Task: estimate the DFT-PBEsol result for monoclinic Sc2FeRu3C2P2 in Cm (-1.6% biaxial strain in the (100) plane).
Answer: density of states within about 0.2 eV of the Fermi energy 0.409 states/eV per atom, E(ε) − E(0) 5.554 meV per atom and average in-plane stress (tensile positive) -3.995 GPa

Task: estimate the rev-vdW-DF2 result for rhombohedral V2CAs2 in R-3m (-1.5% biaxial strain in the (0001) plane).
Answer: volume 14.5 Å^3/atom

Task: estimate the DFT-PBEsol result for orthorhombic V6CrRu in Cmmm (at 20 GPa).
Answer: volume 11.7 Å^3/atom

Task: estimate the DFT-PBEsol result for rhombohedral Cs5AuAs2 in R-3m.
Answer: minimum optical phonon frequency ω_min at the Γ point (imaginary modes negative) 30.00 cm⁻¹

Task: estimate the r2SCAN+rVV10 result for triclinic C9H5N in P-1 (at 4 GPa).
Answer: calculated minimum direct band gap 2.975 eV

Task: estimate the DFT-PBEsol result for orthorhombic Fe3Ir2PdNi6 in Pmm2.
Answer: mass per unit volume 11.96 g cm⁻³, average nearest-neighbor distance 2.512 Å, lattice parameter along the a axis 3.587 Å, b-axis length 3.615 Å, lattice constant c 10.82 Å and average Ir-site bond length (12 nearest neighbors) 2.571 Å

Task: estimate the DFT-PBEsol result for orthorhombic YScZr6Cu4 in Pmm2 (remark: doubtful: it relaxed to a cell whose proportions differ from the given one's by over 8%).
Answer: density of states within about 0.4 eV of the Fermi energy 0.890 states/eV per atom and total-energy difference E − E(ordered I4mm) -1.035 meV per atom

Q: What does N12 give for CdZn2BiSb in P-3m1 (-1.5% biaxial strain in the (0001) plane, other dimensions held)?
A: The density of states within about 0.2 eV of the Fermi energy is 0.341 states/eV per atom, the E(ε) − E(0) is 4.653 meV per atom and the average in-plane stress (tensile positive) is -1.791 GPa.